Simulation summary

HSE06+D3(BJ) run on In3AlS6 [Cm, monoclinic], +2.4% shear strain between [100] and [010] (remark: doubtful: the cells may differ in a second way, such as a distortion that only some of them made, so their differences needn't come from the stated change) finished: minimum optical phonon frequency ω_min at the Γ point (imaginary modes negative) = 24.11 cm^-1
PET-OMat-S (machine-learned potential) run on SrAg5 [P6/mmm, hexagonal], on the lattice of SrMg5 finished: minimum optical phonon frequency ω_min at the Γ point (imaginary modes negative) = 28.92 cm^-1
PBEsol run on V8Au [I4/mmm, tetragonal], +2% biaxial strain in the (001) plane finished: minimum optical phonon frequency ω_min at the Γ point (imaginary modes negative) = 105.8 cm^-1
PBEsol run on SrMgCu [P4/nmm, tetragonal] finished: minimum optical phonon frequency ω_min at the Γ point (imaginary modes negative) = 83.63 cm^-1, basal-plane resistivity due to electron-phonon scattering at 300 K = 12.45 μΩ-cm, phonon-induced electrical resistivity in the c direction at 300 K = 30.12 μΩ-cm, λ_ep = 0.346, electronic mean free path at T = 300 K = 10.29 nm
LDA run on L12 PtPd3 [Pm-3m] finished: minimum optical phonon frequency ω_min at the Γ point (imaginary modes negative) = 143.7 cm^-1
PBEsol run on Cu2Ga2Sn [P-3m1, trigonal] finished: minimum optical phonon frequency ω_min at the Γ point (imaginary modes negative) = 70.54 cm^-1
r²SCAN run on Cr3Si-type Nb3Rh, +2% biaxial strain in the (111) plane finished: minimum optical phonon frequency ω_min at the Γ point (imaginary modes negative) = 102.9 cm^-1
LDA run on Ti2Ir2BiSb [P-4m2, tetragonal], on the lattice of Hf2Ir2BiSb finished: minimum optical phonon frequency ω_min at the Γ point (imaginary modes negative) = 64.48 cm^-1
r²SCAN run on CuInSiSe4 [I-4, tetragonal] finished: minimum optical phonon frequency ω_min at the Γ point (imaginary modes negative) = 62.77 cm^-1, direction-averaged lattice contribution to the thermal conductivity at 300 K = 4.946 W/mK, lattice contribution to the thermal conductivity normal to the c axis at 300 K = 4.375 W/mK, κ_L,c(300 K) = 6.086 W/mK, mean κ_lat of the monoisotopic crystal at T = 300 K = 4.995 W/mK
PBEsol run on BaYCuSe3 [Cmcm, orthorhombic] finished: minimum optical phonon frequency ω_min at the Γ point (imaginary modes negative) = 47.45 cm^-1
PBEsol run on NbNiCo4 [F-43m, cubic] finished: minimum optical phonon frequency ω_min at the Γ point (imaginary modes negative) = 79.15 cm^-1
PBEsol run on Sc2TiSnN [P4/mmm] finished: minimum optical phonon frequency ω_min at the Γ point (imaginary modes negative) = 135.8 cm^-1
r²SCAN run on LaPdSi [I4_1md, tetragonal] finished: minimum optical phonon frequency ω_min at the Γ point (imaginary modes negative) = 73.75 cm^-1
r²SCAN run on Mg2CoSn [P63/mmc] finished: minimum optical phonon frequency ω_min at the Γ point (imaginary modes negative) = 83.60 cm^-1
rev-vdW-DF2 run on NiO [P4_2/mmc, tetragonal] finished: minimum optical phonon frequency ω_min at the Γ point (imaginary modes negative) = 213.6 cm^-1
HSE06 run on NiCu4 [I4/m, tetragonal] finished: minimum optical phonon frequency ω_min at the Γ point (imaginary modes negative) = 154.6 cm^-1